First-principles data

Tl3SbTeS2 (#8) by r²SCAN+rVV10 -> density 7.29 g/cm3, formation energy with respect to competing phases 42 meV per atom, cohesive energy (E_coh) 2.99 eV/atom
LiCrSiO4 (P4122) by r²SCAN+U -> density 4.01 g/cm3, formation energy with respect to competing phases 27 meV per atom
CuNiVO4 (Cmcm) by r²SCAN+U -> density 5.24 g/cm3, formation energy with respect to competing phases 23 meV per atom
Sc2Zr3N4 (#164) by r2SCAN meta-GGA -> density 5.89 g/cm3, formation energy with respect to competing phases 36 meV per atom, cohesive energy (E_coh) 6.77 eV/atom, density of states at the Fermi energy 0.22 per eV per atom
CsK3AcBi3S8 (R-3m) by r²SCAN+rVV10 -> density 4.85 g/cm3, formation energy with respect to competing phases 38 meV per atom, cohesive energy (E_coh) 3.70 eV/atom
NaTl23Cu7MoBr48 (P-1) by r²SCAN+U+rVV10 -> density 6.37 g/cm3, formation energy with respect to competing phases 24 meV per atom
filled skutterudite BaPt4Ge12, spin-paired calculation by r2SCAN meta-GGA -> density 8.97 g/cm3, cohesive energy (E_coh) 4.56 eV/atom, density of states at the Fermi energy 0.508 per eV per atom
Tm6AgTe2 (#189) by GGA-PBEsol -> density 10.09 g/cm3, formation energy with respect to competing phases 8 meV per atom, density of states at the Fermi energy 1.04 per eV per atom